A Cl dopant on a Se site (site 2 of 5) in ordered Ga0.875Al0.125Te0.375Se0.625 (space group P3m1, No. 156) (1 in 15) was studied in r²SCAN+D3(BJ), where its a-axis lattice constant equals 3.884 angstrom, its lattice constant c equals 32.75 angstrom, its average distance from the dopant site to its 3 nearest neighbors equals 2.560 angstrom and its change in average atomic volume equals -0.034 %. Within GGA-PBEsol, a (110)-oriented film of PbPtHf (about 11 Å thick, with Si for the outermost Pb) is found to have a density of electronic states g(E) within roughly 0.2 eV on either side of the Fermi level of 0.409 states/eV per atom. V8Pd (space group I4/mmm) was studied in GGA-PBEsol, where its density of electronic states g(E) within roughly 0.4 eV on either side of the Fermi level equals 1.109 states/eV per atom. RuZrLa2As2O2 (space group P-4m2, No. 115) was studied in optB88-vdW, where its density of electronic states g(E) within roughly 0.4 eV on either side of the Fermi level equals 0.289 states/eV per atom. the BeNaP(100) surface (space group P4/nmm, No. 129) (5.6 Å film) was studied in HSE, where its CBM depth below vacuum equals 2.7 eV. Within r²SCAN, the CuMo5Nb6(001) surface (space group Immm, No. 71) (13.5 Å film) is found to have a WF of 4.7 eV. Within GGA-PBEsol, a neutral vacancy on the Pb sublattice in PbCs2Cl2At2 (space group I4/mmm, No. 139) (35-atom cell) (remark: doubtful) is found to have a total spin magnetic moment of the cell of 0.414 Bohr magnetons and a largest single-site spin moment (m_max) of 0.076 Bohr magnetons. A (001)-oriented film of InPdMg3 (about 9 Å thick (on the ordered crystal's own axes)) was studied in HSE, where its computed VBM–CBM gap equals 0.0 eV.